DFT results

## Hf2PdSi2 (space group Immm), (100) surface, 5.7 Å film
r2SCAN+SOC results
workfunction: 4.09 eV

## Mo2BaF8 (space group Immm), (010)-oriented surface, 4.2 Å thick film
HSE06 hybrid DFT results
remark: not the ground state
nearest-neighbor distance averaged over all atoms: 2.113 Å
film thickness measured between the outermost atomic centers: 2.497 Å
minimum atomic pair distance r_min: 2.019 Å

## InAg3Mg2 (space group P-3m1), (10-10)-oriented surface, 4.1 Å thick film
DFT (PBEsol) results
DOS near E_F (about ±0.2 eV): 0.385 states/eV per atom

## RuB (space group I4_1md), (110)-oriented surface, 9.0 Å thick film
rev-vdW-DF2 results
DOS near E_F (about ±0.2 eV): 0.770 states/eV per atom